At the PBEsol level, WMoFeB2 (Cmmm) shows a net magnetization of 0.3 μB per atom.
According to PET-MAD-S 1.6 (machine-learned potential), Zr6CN5 (C2/m) has an atomic volume of 12 Å^3/atom.
At the PBE+D3(BJ) level, ZrPt3Se5Te3 (P3m1) (-1% (0001) biaxial strain) shows an average DOS within approximately ±0.4 eV of the Fermi level of 0.337 states/eV per atom, an elastic strain energy of 2.183 meV atom⁻¹ and a ⟨σ∥⟩ (tension positive) of -1.517 GPa.
At the r²SCAN level, B4N3P (Amm2) (remark: doubtful: it includes the strain energy of another functional's geometry) shows a formation enthalpy of -0.6 eV per atom.
According to r²SCAN, Zr2Cr2WRe (C2/m) has an average DOS within approximately ±0.2 eV of the Fermi level of 0.513 states/eV per atom.
According to r²SCAN+rVV10, Pb2FeN2 (I4/mmm) has an average DOS within approximately ±0.2 eV of the Fermi level of 0.344 states/eV per atom and a maximum local spin moment of 3.301 Bohr magnetons.
At the PBEsol level, ordered SrZr0.5Ti0.5O3 (P4/mmm) shows a length of lattice vector a of 4.036 angstrom, a lattice parameter c of 8.002 angstrom, a theoretical density of 5.228 g/cm³, a mean distance to the closest neighbouring atom of 2.134 angstrom, a shortest Ti nearest-neighbour distance of 1.907 angstrom and a longest Ti–neighbour distance in the first coordination sphere of 2.018 angstrom.
According to PBEsol, BaNCTeCl (P2_1/m) (remark: doubtful: it includes the strain energy of another functional's geometry) has a formation enthalpy of -0.9 eV per atom.
At the HSE06 level, a 2D slab of VPBr (remark: doubtful: the run may have ended in a false, metastable or unconverged electronic or spin state) shows a net magnetization of 0.3 μB per atom.
At the PBE+D3(BJ) level, ordered Mo0.5W0.5STe (P-6m2) (+1.5% (0001) biaxial strain) shows a length of lattice vector a of 3.357 angstrom, a lattice parameter c of 12.90 angstrom, a theoretical density of 7.898 g/cm³, a mean distance to the closest neighbouring atom of 2.576 angstrom, a shortest Te nearest-neighbour distance of 2.695 angstrom and a longest Te–neighbour distance in the first coordination sphere of 2.695 angstrom.
According to mBJ, MnZnS2 (Cm) has a maximum local spin moment of 4.249 Bohr magnetons.
According to LDA, In4GaPSb4 (Cm) (remark: doubtful: it includes the strain energy of another functional's geometry) has a formation enthalpy of -0.1 eV per atom.
At the r²SCAN level, TaWRu3Co3 (P4mm) shows a theoretical density of 13.49 g/cm³, a mean distance to the closest neighbouring atom of 2.587 angstrom, a length of lattice vector a of 3.742 angstrom, a lattice parameter c of 7.427 angstrom and a ⟨dNN⟩ (W site, 12-fold coordination) of 2.645 angstrom.
According to LDA, L10 MnGa has an average DOS within approximately ±0.2 eV of the Fermi level of 0.513 states/eV per atom, an average band velocity magnitude at EF of 4.849 10⁵ m/s, a spin polarisation near the Fermi level of -29.42 % and a maximum local spin moment of 2.462 Bohr magnetons.
At the PBE level, Li2BiNbO6 (R-3) shows an atomic volume of 12 Å^3/atom.
According to PBE, GaScAl2O6 (R3) (-0.8% (11-20) biaxial strain) has a lattice parameter c of 13.39 angstrom, a theoretical density of 4.497 g/cm³, a mean distance to the closest neighbouring atom of 1.921 angstrom, a shortest O nearest-neighbour distance of 1.884 angstrom, a longest O–neighbour distance in the first coordination sphere of 2.203 angstrom and a strain along the (11-20) plane normal of 0.611 %.
According to PET-OMat-S (machine-learned potential), SnWO5 (Pm) has a G_Hill of 62.57 GPa, a modulus of elasticity (Hill average) of 159.0 GPa, a Poisson's ratio (Voigt–Reuss–Hill average) of 0.271, an aggregate compressional wave velocity VP of 5.585 km/s, a speed of sound (shear waves, polycrystal) of 3.133 km/s and a θD^el of 428.3 K.
At the PBEsol level, Heusler MnCo2Ga (Fm-3m) shows an atomic volume of 11 Å^3/atom.
At the PBEsol level, ordered Al0.5In0.5GaO3 (P-3m1) shows an electron effective mass of 0.24 m₀.
According to LDA, MnP2O7 (P63/m) (spins alternating (0001) planes) (remark: doubtful: it includes the strain energy of another functional's geometry) has a ΔE vs. FM start of 0.38 meV per Mn atom.
According to PBE+D3(BJ), ZrI4 (P2/c) (+2.4% [100] uniaxial strain) has a length of lattice vector a of 7.334 angstrom, a b-axis lattice constant of 8.290 angstrom, a lattice parameter c of 7.028 angstrom, a theoretical density of 4.945 g/cm³, a mean distance to the closest neighbouring atom of 2.781 angstrom and a shortest Zr nearest-neighbour distance of 2.715 angstrom. In experiments on unstrained ZrI4 (monoclinic, P2/c), the density is 4.793 g/cm³.
According to GFN1-xTB (tight binding), ordered Sn0.5Ge0.5 (R-3m) (+3% (0001) biaxial strain, out-of-plane dimension fixed) has an elastic strain energy of 22.99 meV atom⁻¹ and a ⟨σ∥⟩ (tension positive) of 4.042 GPa.
According to PBE+D3(BJ), rock-salt LaP (Fm-3m) (-1.5% biaxial strain in the (001) plane) has an elastic strain energy of 8.149 meV atom⁻¹ and a ⟨σ∥⟩ (tension positive) of -3.325 GPa.
According to PBEsol, In4GaAlP6 (Cm) (+1.5% [100] uniaxial strain) has an electron effective mass of 0.08 m₀.